{"compound": "Im-3m Nb(110) on top of Pnma GeS(100)", "method": "r²SCAN+rVV10", "remark": "this method failed a lab check: work of separation", "work per unit area to separate the interface into two free surfaces [J/m2]": 3.15}
{"compound": "Fm-3m CaF2(111) on top of R-3m RbDyO2(10-14)", "method": "r²SCAN+rVV10", "work per unit area to separate the interface into two free surfaces [J/m2]": 0.630, "shortest distance across the interface [angstrom]": 2.39, "interface dipole potential [eV]": 1.28}